C2H2* → CHC* + H* on Ru(10-11) by r²SCAN+rVV10//rev-vdW-DF2 (remark: not checked against measurements) => surface reaction energy ΔE, each adsorbate in its own cell -0.35 eV